Compound & System & Functional & Remark & Result \\
\hline
wet-etch step in which aqueous OH⁻ breaks the Ge-Se bond of the GeSe cluster model GeH$_{2}$(OH)-SeGeH$_{3}$ & 1 M etchant, +3 explicit H2O, direct reaction, no adduct formed & ωB97M-V/SMD//B3LYP-D4 & this method missed its lab check & free energy of activation ΔG$_{act}$ (25 °C, max. rise from reactants or any prior minimum) 41.5 kJ mol⁻¹; lg(k/s⁻¹) per bond from Eyring theory at 25 °C and c(etchant) = 1 mol/L 5.5; log_10 of the per-bond second-order Eyring rate constant (M⁻¹ s⁻¹) at 25 °C in the dilute limit 5.5 \\
amorphous La2Si2O7 & reaction La-O + H2 → La-H + H-O of one molecule with one La-O bond, at one 2.43 Å bond picked as typical, with the attacked La bonded to 8 O, and the leaving O to 1 Si and 2 La at angles of 108° and 157° to the bond & r²SCAN+rVV10 & a learned potential made the glass; other bonds change too; the attacked bond doesn't fully break & ZPVE contribution to the reaction energy ΔE$_{r}$ (w.r.t. the gas-phase reactant and guest-free glass) 0.23 eV \\
gaseous SiF3(hfac) & name: trifluoro(hexafluoroacetylacetonato)silane & binary-encounter-Bethe (BEB) theory on G0W0 levels//ωB97X-D3(BJ) & not checked against measurements & electron collisional ionisation rate coefficient in a Maxwellian plasma with kT_e = 2 eV 9e-17 m³/s; electron collisional ionisation rate coefficient in a Maxwellian plasma with kT_e = 3 eV 1.2e-15 m³/s; electron collisional ionisation rate coefficient in a Maxwellian plasma with kT_e = 5 eV 1.2e-14 m³/s; electron collisional ionisation rate coefficient in a Maxwellian plasma with kT_e = 10 eV 9.3e-14 m³/s \\
NH$_{2}$O⁻-induced rupture of the Si–Si bond in the model silicon cluster SiH$_{3}$-SiH$_{3}$ in water & associative pathway, 3 additional explicit waters, etchant concentration 1 mol/L & ωB97M-V/SMD//B3LYP-D4 & this method missed its lab check & gas-phase electronic energy component of the Gibbs free energy of activation at 25 °C -50.0 kJ mol⁻¹; solvation contribution to the Gibbs free energy of activation (implicit solvent, 25 °C) 47.7 kJ mol⁻¹; zero-point component ΔE$_{ZPE}$ of the Gibbs activation energy at 25 °C -2.7 kJ mol⁻¹; thermal enthalpy contribution to ΔG‡ at 25 °C 2.1 kJ mol⁻¹; -TΔS term in the Gibbs free energy barrier at 25 °C 41.6 kJ mol⁻¹ \\
beta-Ga$_{2}$O$_{3}$ & potassium-for-gallium substitution (K$_{\mathrm{Ga}}$), charge +1, spin 3/2, on the Ga site with 4 O at a mean 1.84 Å, about C1 symmetry, nucleus: O with 2 Ga at 1.86 to 1.88 Å and 1 K at 2.31 Å, 3.84 Å from the atom with the most spin & HSE06 & a lower, rearranged state exists; the sign means little, as η is near 1 & C$_{Q}$(¹⁷O) 11.0 MHz; quadrupole asymmetry parameter 0.97 \\
amorphous InZnO_x (In/Zn = 5/1) & In atom (bonded to 6 O; 2.70 Å from the defect) at an O vacancy (charge +2; the missing O was bonded to 3 In; nearest metals In at 2.2 Å, In at 2.4 Å, In at 2.7 Å, Zn at 2.9 Å and In at 3.4 Å) & HSE06 on r²SCAN geometries & such values missed their lab check, which had only other elements; a learned potential made the glass & ¹¹⁵In NQCC (C_Q) -263 MHz \\
fluorine-terminated m-HfO$_{2}$(001) with a bridging F density of 7.6 nm⁻² & C atom (bonded to 3 H and C) of intact adsorbed EtSH, surface coverage 0.95 nm⁻² & HSE06 ΔSCF on r²SCAN+rVV10 geometries & not checked against measurements; one of several forms of this termination; the surface is metastable, as it has a lower form & C 1s binding energy shift relative to C bonded to 3 H and C in gas-phase ethanethiol -0.15 eV \\
cluster of 4 antimony atoms on the ruthenium (0001) surface with a quarter monolayer of oxygen ordered (2×2) in hcp hollow sites & energetically best mounded or standing shape & r²SCAN+rVV10 & the slab's magnetism may be an artefact & minimum intra-cluster Sb-Sb bond length 2.75 Å; d$_{min}$ to surface Ru 2.57 Å; cluster net charge from Bader analysis 0.88 e; Hirshfeld net spin population N↑ − N↓ of the cluster 0.0 μ_B; E$_{adh}$ (vs. isolated cluster at its as-adsorbed geometry, positive if bound) 7.86 eV \\